Task: estimate the r2SCAN+rVV10 result for the band of the O-H stretch of OH bonded to two Al (the 2nd highest in wavenumber of 3 such; one mode per cell) on a-Al2O3 terminated by OH at an areal density of 7.2 nm⁻² (1.1 nm² supercell) (remark: not checked against measurements; one small patch, and a learned potential made the glass).
Answer: infrared band strength per cell for out-of-plane polarisation 37 km/mol

Q: What does LAK on r2SCAN geometries give for an O atom (bonded to 3 In and 1 Zn at 2.09 to 2.19 Å) in a-InGaZnO4 (cooling rate 270 K/ps) (quenched structure 7, no defects) (remark: such values missed their lab check; a learned potential made the glass)?
A: The C_Q(¹⁷O) is 1.27 MHz.

Task: estimate the r2SCAN+rVV10 result for a free-standing (112) slab of tetragonal (P42/nmc) ZrO2 with 8 cation layers (reference cell for hkl: 3.6 × 3.6 × 5.2 Å, adsorbate loading per face: 1 HF per 37 Å²) (remark: not checked against measurements; it may have no barrier to the lower form; only metastable).
Answer: out-of-plane distance between metal-ion layers 1 and 2, numbered from each free surface and averaged over the two 1.677 Å, out-of-plane distance between metal-ion layers 2 and 3, numbered from each free surface and averaged over the two 1.880 Å, out-of-plane distance between metal-ion layers 3 and 4, numbered from each free surface and averaged over the two 1.828 Å and out-of-plane distance between metal-ion layers 4 and 5, numbered from each free surface and averaged over the two 1.795 Å

Q: What does HSE give for a Si atom (bonded to 1 H at 1.46 Å and 3 O at 1.61 to 1.65 Å; bonded to the added H; 1.8 Å into the amorphous SiO2 from the interface) at interstitial H (charge -1; 3.0 Å into the amorphous SiO2 from the interface) in a stack of a-HfO2 on a-SiO2 (remark: one small model of the interface; includes a wider rearrangement of the stack)?
A: The ground-state IAO charge of Si is 1.55 e.

Task: estimate the transition-state theory on r2SCAN+rVV10 result for the reaction O-H* + MoCl5 → O-MoCl4* + HCl at a full inhibitor layer of benzotriazole (bound by benzotriazole + OH* → C6H4N3* + H2O; 2.1 per nm²), less one molecule per cell, on a-SiO2 with an OH site density of 4.1 sites/nm² (surface cell area 1.45 nm², p = 10 Pa) (remark: not checked against measurements; one patch of a glass that a learned potential made; the reference layer relaxed to a lower form; the slab has a lower form; with estimated vibrations).
Answer: activation energy for reaction out of the adsorbed state from the Arrhenius equation at 400 °C 0.84 eV, log10 of the prefactor of the reaction from the adsorbed state in s⁻¹ at 400 °C 13.2, lg(k/s⁻¹) for the reaction starting from the adsorbed state, 400 °C 6.9, decadic logarithm of the reverse reaction rate constant, k in s⁻¹, at 400 °C 10.7, kB T² d ln k_des/dT for the gaseous product at 400 °C 0.20 eV and log10 of the prefactor of desorption of the gaseous product in s⁻¹ at 400 °C 14.3

Task: estimate the r²SCAN result for C on Si's site next to interstitial H in beta-Si3N4 in P63/m (net spin 1 μB at charge 0 and 0 μB at charge -1, in a metastable form at charge -1) (remark: one charge is never the lowest (negative U); it has rearranged away from the named sites).
Answer: configuration-coordinate difference ΔQ between the q = 0 and q = -1 equilibrium geometries 3.30 amu^½ Å and largest atom displacement on changing charge state, 0/-1 0.54 Å

Q: What does CCSD(T)//ωB97X-D3(BJ) give for the gas-phase dissociation Mg(NMe2)(OH) → Mg(OH) + NMe2 (remark: not checked against measurements)?
A: The bond dissociation energy (BDE) at 0 K is 2.94 eV.

Q: What does r2SCAN+rVV10 give for t-phase ZrO2 (P42/nmc) with 12.5 cation % La filled layer by layer into adjacent cation planes stacked along [010] of the polar phase and compensating vacancies at 3.12% of the O positions (σ = 0, Zr28La4O62 supercell) (remark: this method missed its lab check; the tetragonal cell is distorted, and is tetragonal only on average)?
A: The energy relative to the polar orthorhombic Pca2_1 phase is -37.7 meV per formula unit.